DFT results

r²SCAN+rVV10 run on barium osmium oxide (Ba2OsO4) [I4/mmm] finished: magnetic moment = 0.0 μ_B/atom
r²SCAN+U run on strontium manganese iron oxide (Sr2MnFeO6) [R-3m] finished: magnetic moment = 0.0 μ_B/atom
DFT (r2SCAN) run on Mg2NiZn3 [R-3m] finished: magnetic moment = 0.0 μ_B/atom
rev-vdW-DF2 run on cesium potassium copper chloride (Cs3KCuCl5) [Imm2] finished: magnetic moment = 0.0 μ_B/atom
HSE06+D3 run on PbCuOBr [P4/nmm] finished: magnetic moment = 0.0 μ_B/atom
DFT (r2SCAN) run on lithium aluminum selenide (Li3AlSe3) [P3m1] finished: magnetic moment = 0.0 μ_B/atom
r²SCAN+rVV10 run on zirconium tin telluride (ZrSnTe) [P4/nmm] finished: magnetic moment = 0.0 μ_B/atom
DFT (r2SCAN) run on Ba3PbNd8Pd4O20 [P1] (remark: 4f moments left out) finished: magnetic moment = 0.0 μ_B/atom
DFT (r2SCAN) run on InAlTeO6 [P312] finished: magnetic moment = 0.0 μ_B/atom
r²SCAN+rVV10 run on vacancy-ordered double perovskite Rb2ZrI6 [Fm-3m] finished: magnetic moment = 0.0 μ_B/atom
DFT (r2SCAN) run on technetium platinum boride (TcPt3B) [P-3m1] finished: magnetic moment = 0.0 μ_B/atom
DFT (PBE) run on La-Ni-In compound La2Ni2In [Cmmm] finished: magnetic moment = 0.0 μ_B/atom